Task: estimate the r²SCAN result for Al2InGa2As5 [Cm] ((010)-plane biaxial strain: -1.2%).
Answer: total energy per atom referenced to zero strain 3.291 meV atom⁻¹ and ⟨σ∥⟩ (tension positive) -1.862 GPa